Calculated properties

When La5Sn2O12 in C2/m, #12 is calculated with DFT (PBEsol), the average DOS within approximately ±0.4 eV of the Fermi level is 0.836 states/eV per atom. We ran DFT (r2SCAN) on a (100)-oriented surface of BaAgSn in P4/nmm, #129 (7.3 Å slab) and found that its avg. NN distance rNN is 3.007 angstrom, its slab thickness between the outermost nuclei is 5.147 angstrom and its minimum interatomic distance is 2.803 angstrom. When Ga5NP3As in R3m, #160 is calculated with DFT (PBEsol) (remark: without LO-TO splitting), the top zone-centre optical mode is 579 cm-1. When a neutral Rh vacancy in LaRhGe2 in Cmcm (32-atom cell) is calculated with DFT (r2SCAN), the average DOS within approximately ±0.4 eV of the Fermi level is 0.500 states/eV per atom. When Ni2AuCuSn4 in P-3m1, #164 is calculated with MACE-MPA-0 (machine-learned potential), the compression modulus is 86 GPa. We ran DFT (r2SCAN) on ZrIrPtZn in I-4m2, #119 and found that its volume per atom is 15.9 Å³ per atom. When a (11-20)-oriented surface of CdZn2STe2 in P3m1, #156 (4.2 Å slab) is calculated with mBEEF, the VBM depth below vacuum is 5.98 eV. When LaPtRhGe2 in P4/nmm, #129 is calculated with BEEF-vdW (remark: doubtful: it includes the strain energy of another functional's geometry), the heat of formation is -0.91 eV per atom. We ran DFT (r2SCAN) on SrAg2Si2 in Fmmm, #69 and found that its average DOS within approximately ±0.4 eV of the Fermi level is 0.292 states/eV per atom. We ran DFT (r2SCAN) on Ca2IrRh3 in R-3m, #166 and found that its lattice parameter a is 5.343 angstrom and its lattice constant c is 12.90 angstrom. We ran PBEsol+DMFT on a neutral O vacancy (next to 1 Fe) in Ba3ScFe2O9 in P-3m1, #164 (30 atoms per supercell) and found that its maximum PM-phase persistent d-shell moment is 4.401 Bohr magnetons and its instantaneous d-shell moment (maximum over sites) is 4.466 Bohr magnetons. We ran AM05 on an In dopant on an Al site in Sr2AlNbO6 in Fm-3m, #225 (1-in-4 replacement) and found that its calculated largest energy gap near the Fermi level is 3.029 eV and its calculated ε(lowest unoccupied) − ε(highest occupied) is 3.029 eV. When a (11-20)-oriented surface of RbLi2AcBi2 in P-3m1, #164 (4.9 Å slab) is calculated with BEEF-vdW, the VBM depth below vacuum is 3.43 eV. When a neutral Hf vacancy (site 3 of 3) in Hf3VC2As2 in P3m1, #156 (32 atoms per supercell) is calculated with HISS, the average DOS within approximately ±0.4 eV of the Fermi level is 0.340 states/eV per atom. When a P dopant on an As site (3-fold site) in Te3As4 in R-3m, #166 (1-in-16 replacement) is calculated with rVV10, the substitutional energy is 0.32 eV. We ran DFT (PBEsol) on the (101) surface of YHf2Rh3 in P4/mmm (9.2 Å film) and found that its average DOS within approximately ±0.2 eV of the Fermi level is 0.783 states/eV per atom. We ran DFT (PBEsol) on Na substituting for Au in A15 Ta3Au in Pm-3n (1 in 8) and found that its average DOS within approximately ±0.4 eV of the Fermi level is 1.085 states/eV per atom. When a Ni dopant on a Nb site in Ba2LaNbO6 in C2/m, #12 (1-in-4 replacement) is calculated with DFT (PBEsol), the substitutional energy is 9.22 eV. When Cd2SnSe4 in I-42m is calculated with RS-DDH, the calculated largest energy gap near the Fermi level is 2.090 eV and the calculated ε(lowest unoccupied) − ε(highest occupied) is 2.090 eV. We ran DFT (PBEsol) on Ba5SrS6 in C2/m, #12 and found that its volume per atom is 30.9 Å³ per atom. We ran PET-OMAD-S (machine-learned potential) on Ba5Mg4In4 in C2/m, #12 and found that its lowest optical-branch frequency at the BZ center (negative for an imaginary mode) is 31.41 cm-1. When a (010)-oriented surface of SrLaAgSTe2 in Cmcm, #63 (14.4 Å slab) is calculated with hybrid DFT (HSE06), the electron affinity (EA) is 2.41 eV. When a (11-20)-oriented surface of LiNbO3-type MgSnO3 (10.5 Å slab) is calculated with DFT (LDA), the electron affinity (EA) is 5.73 eV. We ran r²SCAN+D4 on BaMg6Ag4 in P-6m2, #187 and found that its average DOS within approximately ±0.4 eV of the Fermi level is 0.516 states/eV per atom. When Zr3TiTe8 in R-3m, #166 is calculated with r²SCAN+D3(BJ), the volume per atom is 31.0 Å³ per atom. When a neutral Nb vacancy (site 2 of 5) in Nb14VSn in P4/mmm, #123 (32 atoms per supercell) is calculated with hybrid DFT (HSE06), the average DOS within approximately ±0.4 eV of the Fermi level is 0.838 states/eV per atom. When a (100)-oriented surface of Pb5SSe4 in I4/m, #87 (9.6 Å slab) is calculated with DFT (PBEsol), the VBM depth below vacuum is 4.57 eV. We ran PET-OMat-S (machine-learned potential) on a neutral Co vacancy (site 2 of 2) in NbW2MoCo8 in P-4m2, #115 (24 atoms per supercell, pure elements as reference) and found that its E_f is 1.41 eV. When an As dopant on a P site in hexagonal Cu3P (1-in-6 replacement) is calculated with SG4 (remark: doubtful: it includes the strain energy of another functional's geometry), the substitutional energy is 0.56 eV. When Ni2AuCu in I-4m2 is calculated with EAM (force field), the volume per atom is 12.6 Å³ per atom. When LaTa2Fe3 in P4/mmm is calculated with PET-OMat-S (machine-learned potential), the compression modulus is 146 GPa. When FrPbSb in C2/m, #12 is calculated with DFT (r2SCAN), the average DOS within approximately ±0.2 eV of the Fermi level is 0.142 states/eV per atom.